Simulation summary

formula	space group	system	theory	result
ScGe2	Cmcm	-	G0W0 from r2SCAN	τ<sub>e</sub> at 2 eV (G₀W₀) 12.8 fs; G0W0 electron inelastic mean free path at 2 eV 6.0 nm; G0W0 electron inelastic mean free path at 5 eV 0.9 nm; G0W0 quasiparticle lifetime of holes 2 eV below the Fermi level 6.2 fs; hole IMFP at 2 eV (G0W0) 4.0 nm
Nb<sub>2</sub>PdTe<sub>6</sub>	C2/m	-	G0W0 from r2SCAN	τ<sub>e</sub> at 2 eV (G₀W₀) 5.6 fs; G0W0 electron inelastic mean free path at 2 eV 1.2 nm; G0W0 electron inelastic mean free path at 5 eV 0.8 nm; G0W0 quasiparticle lifetime of holes 2 eV below the Fermi level 5.5 fs; hole IMFP at 2 eV (G0W0) 1.4 nm
Ge<sub>3</sub>Mo<sub>5</sub>	I4/mcm	-	G0W0 from r2SCAN	τ<sub>e</sub> at 2 eV (G₀W₀) 5.3 fs; G0W0 electron inelastic mean free path at 2 eV 1.2 nm; G0W0 electron inelastic mean free path at 5 eV 0.6 nm; G0W0 quasiparticle lifetime of holes 2 eV below the Fermi level 7.7 fs; hole IMFP at 2 eV (G0W0) 1.7 nm
AuTa<sub>2</sub>	P4<sub>2</sub>/mnm	-	G0W0 from r2SCAN	τ<sub>e</sub> at 2 eV (G₀W₀) 5.7 fs; G0W0 electron inelastic mean free path at 2 eV 1.3 nm; G0W0 electron inelastic mean free path at 5 eV 0.3 nm; G0W0 quasiparticle lifetime of holes 2 eV below the Fermi level 4.5 fs; hole IMFP at 2 eV (G0W0) 0.8 nm
Ga2SnBi2	I4/mmm	-	G0W0 from r2SCAN	τ<sub>e</sub> at 2 eV (G₀W₀) 9.7 fs; G0W0 electron inelastic mean free path at 2 eV 9.6 nm; G0W0 electron inelastic mean free path at 5 eV 1.66 nm; G0W0 quasiparticle lifetime of holes 2 eV below the Fermi level 6.8 fs; hole IMFP at 2 eV (G0W0) 6.7 nm
MAX-phase CGaMo<sub>2</sub>	-	-	G0W0 from r2SCAN	τ<sub>e</sub> at 2 eV (G₀W₀) 3.8 fs; G0W0 electron inelastic mean free path at 2 eV 1.65 nm; G0W0 electron inelastic mean free path at 5 eV 0.8 nm; G0W0 quasiparticle lifetime of holes 2 eV below the Fermi level 6.2 fs; hole IMFP at 2 eV (G0W0) 1.9 nm
Be<sub>2</sub>Nb	P6<sub>3</sub>/mmc	-	G0W0 from r2SCAN	τ<sub>e</sub> at 2 eV (G₀W₀) 7.5 fs; G0W0 electron inelastic mean free path at 2 eV 4.9 nm; G0W0 electron inelastic mean free path at 5 eV 0.8 nm; G0W0 quasiparticle lifetime of holes 2 eV below the Fermi level 3.0 fs; hole IMFP at 2 eV (G0W0) 1.0 nm
Hf2Si	I4/mcm	-	G0W0 from r2SCAN	τ<sub>e</sub> at 2 eV (G₀W₀) 8.1 fs; G0W0 electron inelastic mean free path at 2 eV 3.4 nm; G0W0 electron inelastic mean free path at 5 eV 0.8 nm; G0W0 quasiparticle lifetime of holes 2 eV below the Fermi level 4.7 fs; hole IMFP at 2 eV (G0W0) 1.9 nm
B<sub>2</sub>OsW	Amm2	-	G0W0 from r2SCAN	τ<sub>e</sub> at 2 eV (G₀W₀) 6.42 fs; G0W0 electron inelastic mean free path at 2 eV 3.9 nm; G0W0 electron inelastic mean free path at 5 eV 1.1 nm; G0W0 quasiparticle lifetime of holes 2 eV below the Fermi level 5.2 fs; hole IMFP at 2 eV (G0W0) 2.6 nm
Bi<sub>2</sub>Ir	P2<sub>1</sub>/c	-	G0W0 from r2SCAN	τ<sub>e</sub> at 2 eV (G₀W₀) 15.0 fs; G0W0 electron inelastic mean free path at 2 eV 7.3 nm; G0W0 electron inelastic mean free path at 5 eV 1.6 nm; G0W0 quasiparticle lifetime of holes 2 eV below the Fermi level 14.9 fs; hole IMFP at 2 eV (G0W0) 3.1 nm
In<sub>3</sub>Ti<sub>4</sub>Zn	P4/mmm	-	G0W0 from r2SCAN	τ<sub>e</sub> at 2 eV (G₀W₀) 3.6 fs; G0W0 electron inelastic mean free path at 2 eV 0.7 nm; G0W0 electron inelastic mean free path at 5 eV 0.5 nm; G0W0 quasiparticle lifetime of holes 2 eV below the Fermi level 4.8 fs; hole IMFP at 2 eV (G0W0) 2.1 nm
CSc<sub>3</sub>	C2/m	start: r²SCAN	G0W0 from r2SCAN	τ<sub>e</sub> at 2 eV (G₀W₀) 2.4 fs; G0W0 electron inelastic mean free path at 2 eV 0.5 nm; G0W0 quasiparticle lifetime of holes 2 eV below the Fermi level 3.5 fs; hole IMFP at 2 eV (G0W0) 0.6 nm; G0W0 electron inelastic mean free path at 5 eV 0.1 nm
RhY<sub>2</sub>Zr<sub>2</sub>	I4/mmm	start: r²SCAN	G0W0 from r2SCAN	τ<sub>e</sub> at 2 eV (G₀W₀) 3.2 fs; G0W0 electron inelastic mean free path at 2 eV 0.8 nm; G0W0 quasiparticle lifetime of holes 2 eV below the Fermi level 2.4 fs; hole IMFP at 2 eV (G0W0) 1.0 nm; G0W0 electron inelastic mean free path at 5 eV 0.4 nm
delta-NTa	-	-	G0W0 from r2SCAN	τ<sub>e</sub> at 2 eV (G₀W₀) 5.7 fs; G0W0 electron inelastic mean free path at 2 eV 3.9 nm; G0W0 electron inelastic mean free path at 5 eV 1.4 nm; G0W0 quasiparticle lifetime of holes 2 eV below the Fermi level 7.5 fs; hole IMFP at 2 eV (G0W0) 8.4 nm
AsSe<sub>3</sub>Sn	R3m	-	G0W0 from r2SCAN	τ<sub>e</sub> at 2 eV (G₀W₀) 7.6 fs; G0W0 electron inelastic mean free path at 2 eV 3.0 nm; G0W0 electron inelastic mean free path at 5 eV 0.9 nm; G0W0 quasiparticle lifetime of holes 2 eV below the Fermi level 5.7 fs; hole IMFP at 2 eV (G0W0) 2.5 nm
Hf<sub>2</sub>ScSn	Cmcm	start: r²SCAN	G0W0 from r2SCAN	τ<sub>e</sub> at 2 eV (G₀W₀) 3.8 fs; G0W0 electron inelastic mean free path at 2 eV 1.2 nm; G0W0 quasiparticle lifetime of holes 2 eV below the Fermi level 3.5 fs; hole IMFP at 2 eV (G0W0) 0.8 nm; G0W0 electron inelastic mean free path at 5 eV 0.2 nm
SrSi2	P6/mmm	-	G0W0 from r2SCAN	τ<sub>e</sub> at 2 eV (G₀W₀) 5.2 fs; G0W0 electron inelastic mean free path at 2 eV 5.6 nm; G0W0 electron inelastic mean free path at 5 eV 1.2 nm; G0W0 quasiparticle lifetime of holes 2 eV below the Fermi level 4.8 fs; hole IMFP at 2 eV (G0W0) 2.2 nm
InTi<sub>2</sub>Zn	P4/mmm	-	G0W0 from r2SCAN	τ<sub>e</sub> at 2 eV (G₀W₀) 5.1 fs; G0W0 electron inelastic mean free path at 2 eV 1.2 nm; G0W0 electron inelastic mean free path at 5 eV 0.7 nm; G0W0 quasiparticle lifetime of holes 2 eV below the Fermi level 5.6 fs; hole IMFP at 2 eV (G0W0) 2.2 nm
Nb2VB6	P6/mmm	-	G0W0 from r2SCAN	τ<sub>e</sub> at 2 eV (G₀W₀) 5.1 fs; G0W0 electron inelastic mean free path at 2 eV 2.5 nm; G0W0 electron inelastic mean free path at 5 eV 1.1 nm; G0W0 quasiparticle lifetime of holes 2 eV below the Fermi level 8.9 fs; hole IMFP at 2 eV (G0W0) 6.1 nm
Sc3BSb	Pm-3m	-	G0W0 from r2SCAN	τ<sub>e</sub> at 2 eV (G₀W₀) 3.81 fs; G0W0 electron inelastic mean free path at 2 eV 0.9 nm; G0W0 electron inelastic mean free path at 5 eV 0.3 nm; G0W0 quasiparticle lifetime of holes 2 eV below the Fermi level 5.9 fs; hole IMFP at 2 eV (G0W0) 2.1 nm
ordered YTe<sub>0.25</sub>Se<sub>0.75</sub>	P6<sub>3</sub>/mmc	-	G0W0 from r2SCAN	τ<sub>e</sub> at 2 eV (G₀W₀) 4.4 fs; G0W0 electron inelastic mean free path at 2 eV 1.7 nm; G0W0 electron inelastic mean free path at 5 eV 0.4 nm; G0W0 quasiparticle lifetime of holes 2 eV below the Fermi level 3.5 fs; hole IMFP at 2 eV (G0W0) 1.1 nm
Al<sub>2</sub>Li<sub>6</sub>Mg	R-3m	-	G0W0 from r2SCAN	τ<sub>e</sub> at 2 eV (G₀W₀) 6.4 fs; G0W0 electron inelastic mean free path at 2 eV 4.8 nm; G0W0 electron inelastic mean free path at 5 eV 1.2 nm; G0W0 quasiparticle lifetime of holes 2 eV below the Fermi level 3.3 fs; hole IMFP at 2 eV (G0W0) 2.3 nm
C<sub>3</sub>N<sub>4</sub>Zr<sub>8</sub>	C2/m	-	G0W0 from r2SCAN	τ<sub>e</sub> at 2 eV (G₀W₀) 8.1 fs; G0W0 electron inelastic mean free path at 2 eV 4.3 nm; G0W0 electron inelastic mean free path at 5 eV 0.6 nm; G0W0 quasiparticle lifetime of holes 2 eV below the Fermi level 11.1 fs; hole IMFP at 2 eV (G0W0) 3.9 nm
Ba<sub>3</sub>N<sub>4</sub>Re	Pmn2<sub>1</sub>	-	G0W0 from r2SCAN	τ<sub>e</sub> at 2 eV (G₀W₀) 2.9 fs; G0W0 electron inelastic mean free path at 2 eV 0.59 nm; G0W0 electron inelastic mean free path at 5 eV 0.3 nm
Ba<sub>2</sub>Rh<sub>2</sub>Sn	Immm	start: r²SCAN	G0W0 from r2SCAN	τ<sub>e</sub> at 2 eV (G₀W₀) 5.4 fs; G0W0 electron inelastic mean free path at 2 eV 2.0 nm; G0W0 quasiparticle lifetime of holes 2 eV below the Fermi level 2.6 fs; hole IMFP at 2 eV (G0W0) 0.4 nm; G0W0 electron inelastic mean free path at 5 eV 0.73 nm
BaCo2P2	I4/mmm	-	G0W0 from r2SCAN	τ<sub>e</sub> at 2 eV (G₀W₀) 3.6 fs; G0W0 electron inelastic mean free path at 2 eV 1.6 nm; G0W0 electron inelastic mean free path at 5 eV 1.3 nm; G0W0 quasiparticle lifetime of holes 2 eV below the Fermi level 3.8 fs; hole IMFP at 2 eV (G0W0) 0.7 nm
Ac4P3S	Cmmm	-	G0W0 from r2SCAN	τ<sub>e</sub> at 2 eV (G₀W₀) 4.7 fs; G0W0 electron inelastic mean free path at 2 eV 3.7 nm; G0W0 electron inelastic mean free path at 5 eV 1.1 nm; G0W0 quasiparticle lifetime of holes 2 eV below the Fermi level 13.9 fs; hole IMFP at 2 eV (G0W0) 3.4 nm
ScHf3N4	Pm-3m	-	G0W0 from r2SCAN	τ<sub>e</sub> at 2 eV (G₀W₀) 6.9 fs; G0W0 electron inelastic mean free path at 2 eV 6.0 nm; G0W0 electron inelastic mean free path at 5 eV 1.1 nm; G0W0 quasiparticle lifetime of holes 2 eV below the Fermi level 6.9 fs; hole IMFP at 2 eV (G0W0) 6.56 nm
γ-AlTi	-	start: r²SCAN	G0W0 from r2SCAN	τ<sub>e</sub> at 2 eV (G₀W₀) 4.1 fs; G0W0 electron inelastic mean free path at 2 eV 1.6 nm; G0W0 quasiparticle lifetime of holes 2 eV below the Fermi level 4.1 fs; hole IMFP at 2 eV (G0W0) 2.0 nm; G0W0 electron inelastic mean free path at 5 eV 0.7 nm
SY<sub>2</sub>	P4/nmm	-	G0W0 from r2SCAN	τ<sub>e</sub> at 2 eV (G₀W₀) 3.9 fs; G0W0 electron inelastic mean free path at 2 eV 1.6 nm; G0W0 electron inelastic mean free path at 5 eV 0.3 nm; G0W0 quasiparticle lifetime of holes 2 eV below the Fermi level 1.3 fs; hole IMFP at 2 eV (G0W0) 0.6 nm
BeMo	Cmcm	-	G0W0 from r2SCAN	τ<sub>e</sub> at 2 eV (G₀W₀) 13.1 fs; G0W0 electron inelastic mean free path at 2 eV 5.7 nm; G0W0 electron inelastic mean free path at 5 eV 1.6 nm; G0W0 quasiparticle lifetime of holes 2 eV below the Fermi level 11.1 fs; hole IMFP at 2 eV (G0W0) 3.2 nm
SiW	Cmcm	-	G0W0 from r2SCAN	τ<sub>e</sub> at 2 eV (G₀W₀) 8.4 fs; G0W0 electron inelastic mean free path at 2 eV 4.1 nm; G0W0 electron inelastic mean free path at 5 eV 1.4 nm; G0W0 quasiparticle lifetime of holes 2 eV below the Fermi level 6.3 fs; hole IMFP at 2 eV (G0W0) 2.5 nm